Computed values

| Compound | System | Functional | Remark | Result |
|---|---|---|---|---|
| gaseous Ru(dmbd)(CO) | name: carbonyl(2,3-dimethylbutadiene)ruthenium | G0W0@ωB97X-D3(BJ)//ωB97X-D3(BJ) | not checked against measurements | negative of the energy of occupied level 1 relative to vacuum, counted from the highest, degenerate levels grouped 7.5 eV; negative of the energy of occupied level 2 relative to vacuum, counted from the highest, degenerate levels grouped 7.6 eV; negative of the energy of occupied level 3 relative to vacuum, counted from the highest, degenerate levels grouped 8.0 eV; negative of the energy of occupied level 4 relative to vacuum, counted from the highest, degenerate levels grouped 8.7 eV; negative of the energy of occupied level 5 relative to vacuum, counted from the highest, degenerate levels grouped 9.7 eV; negative of the energy of occupied level 6 relative to vacuum, counted from the highest, degenerate levels grouped 10.8 eV |
| gaseous SnH2(NMe3) | name: dihydrido(trimethylamine)tin | G0W0@ωB97X-D3(BJ)//ωB97X-D3(BJ) | - | negative of the energy of occupied level 1 relative to vacuum, counted from the highest, degenerate levels grouped 7.5 eV |
| gaseous CF3NF2 | name: pentafluoromethylamine | G0W0@ωB97X-D3(BJ)//ωB97X-D3(BJ) | - | negative of the energy of occupied level 1 relative to vacuum, counted from the highest, degenerate levels grouped 12.8 eV; negative of the energy of occupied level 2 relative to vacuum, counted from the highest, degenerate levels grouped 16.0 eV; negative of the energy of occupied level 3 relative to vacuum, counted from the highest, degenerate levels grouped 16.6 eV; negative of the energy of occupied level 4 relative to vacuum, counted from the highest, degenerate levels grouped 17.0 eV; negative of the energy of occupied level 5 relative to vacuum, counted from the highest, degenerate levels grouped 17.4 eV; negative of the energy of occupied level 6 relative to vacuum, counted from the highest, degenerate levels grouped 18.0 eV |
| gaseous GeCl2(OMe2) | name: dichloro(dimethyl ether)germanium | G0W0@ωB97X-D3(BJ)//ωB97X-D3(BJ) | - | negative of the energy of occupied level 1 relative to vacuum, counted from the highest, degenerate levels grouped 9.5 eV; negative of the energy of occupied level 2 relative to vacuum, counted from the highest, degenerate levels grouped 10.7 eV; negative of the energy of occupied level 3 relative to vacuum, counted from the highest, degenerate levels grouped 11.1 eV; negative of the energy of occupied level 4 relative to vacuum, counted from the highest, degenerate levels grouped 11.4 eV; negative of the energy of occupied level 5 relative to vacuum, counted from the highest, degenerate levels grouped 11.9 eV; negative of the energy of occupied level 6 relative to vacuum, counted from the highest, degenerate levels grouped 12.0 eV |
| gaseous AlMe(AsH3) | name: (arsine)(methyl)aluminium | G0W0@ωB97X-D3(BJ)//ωB97X-D3(BJ) | - | negative of the energy of occupied level 1 relative to vacuum, counted from the highest, degenerate levels grouped 7.4 eV |
| gaseous SiH2ClI | name: chloroiodosilane | G0W0@ωB97X-D3(BJ)//ωB97X-D3(BJ) | - | negative of the energy of occupied level 1 relative to vacuum, counted from the highest, degenerate levels grouped 10.3 eV; negative of the energy of occupied level 2 relative to vacuum, counted from the highest, degenerate levels grouped 11.7 eV; negative of the energy of occupied level 3 relative to vacuum, counted from the highest, degenerate levels grouped 12.1 eV; negative of the energy of occupied level 4 relative to vacuum, counted from the highest, degenerate levels grouped 13.2 eV; negative of the energy of occupied level 5 relative to vacuum, counted from the highest, degenerate levels grouped 14.2 eV; negative of the energy of occupied level 6 relative to vacuum, counted from the highest, degenerate levels grouped 14.2 eV |
| gaseous SnHCl | name: chlorohydridotin | G0W0@ωB97X-D3(BJ)//ωB97X-D3(BJ) | - | negative of the energy of occupied level 1 relative to vacuum, counted from the highest, degenerate levels grouped 9.4 eV |
| gaseous SiFBr2I | name: dibromofluoroiodosilane | G0W0@ωB97X-D3(BJ)//ωB97X-D3(BJ) | - | negative of the energy of occupied level 1 relative to vacuum, counted from the highest, degenerate levels grouped 10.5 eV; negative of the energy of occupied level 2 relative to vacuum, counted from the highest, degenerate levels grouped 11.3 eV; negative of the energy of occupied level 3 relative to vacuum, counted from the highest, degenerate levels grouped 11.6 eV; negative of the energy of occupied level 4 relative to vacuum, counted from the highest, degenerate levels grouped 12.1 eV; negative of the energy of occupied level 5 relative to vacuum, counted from the highest, degenerate levels grouped 13.1 eV; negative of the energy of occupied level 6 relative to vacuum, counted from the highest, degenerate levels grouped 13.5 eV |
| gaseous ZrCl2(OtBu) | name: (tert-butoxo)dichlorozirconium | G0W0@ωB97X-D3(BJ)//ωB97X-D3(BJ) | not checked against measurements | negative of the energy of occupied level 1 relative to vacuum, counted from the highest, degenerate levels grouped 7.3 eV; negative of the energy of occupied level 2 relative to vacuum, counted from the highest, degenerate levels grouped 11.1 eV; negative of the energy of occupied level 3 relative to vacuum, counted from the highest, degenerate levels grouped 11.3 eV; negative of the energy of occupied level 4 relative to vacuum, counted from the highest, degenerate levels grouped 11.7 eV; negative of the energy of occupied level 5 relative to vacuum, counted from the highest, degenerate levels grouped 11.8 eV; negative of the energy of occupied level 6 relative to vacuum, counted from the highest, degenerate levels grouped 12.5 eV |
| gaseous Si2H5(NiPr2) | name: (diisopropylamino)disilane | G0W0@ωB97X-D3(BJ)//ωB97X-D3(BJ) | - | negative of the energy of occupied level 1 relative to vacuum, counted from the highest, degenerate levels grouped 8.1 eV; negative of the energy of occupied level 2 relative to vacuum, counted from the highest, degenerate levels grouped 10.7 eV; negative of the energy of occupied level 3 relative to vacuum, counted from the highest, degenerate levels grouped 11.3 eV; negative of the energy of occupied level 4 relative to vacuum, counted from the highest, degenerate levels grouped 11.9 eV; negative of the energy of occupied level 5 relative to vacuum, counted from the highest, degenerate levels grouped 12.0 eV; negative of the energy of occupied level 6 relative to vacuum, counted from the highest, degenerate levels grouped 12.2 eV |
| gaseous Zr(CH2tBu)Cl3 | name: trichloro(neopentyl)zirconium | G0W0@ωB97X-D3(BJ)//ωB97X-D3(BJ) | not checked against measurements | negative of the energy of occupied level 1 relative to vacuum, counted from the highest, degenerate levels grouped 9.8 eV; negative of the energy of occupied level 2 relative to vacuum, counted from the highest, degenerate levels grouped 11.7 eV; negative of the energy of occupied level 3 relative to vacuum, counted from the highest, degenerate levels grouped 11.9 eV; negative of the energy of occupied level 4 relative to vacuum, counted from the highest, degenerate levels grouped 12.2 eV; negative of the energy of occupied level 5 relative to vacuum, counted from the highest, degenerate levels grouped 12.6 eV; negative of the energy of occupied level 6 relative to vacuum, counted from the highest, degenerate levels grouped 13.2 eV |
| gaseous NbCl4(OtBu) | name: (tert-butoxo)tetrachloroniobium | G0W0@ωB97X-D3(BJ)//ωB97X-D3(BJ) | not checked against measurements | negative of the energy of occupied level 1 relative to vacuum, counted from the highest, degenerate levels grouped 10.5 eV; negative of the energy of occupied level 2 relative to vacuum, counted from the highest, degenerate levels grouped 11.0 eV; negative of the energy of occupied level 3 relative to vacuum, counted from the highest, degenerate levels grouped 11.2 eV; negative of the energy of occupied level 4 relative to vacuum, counted from the highest, degenerate levels grouped 11.3 eV; negative of the energy of occupied level 5 relative to vacuum, counted from the highest, degenerate levels grouped 11.6 eV; negative of the energy of occupied level 6 relative to vacuum, counted from the highest, degenerate levels grouped 12.3 eV |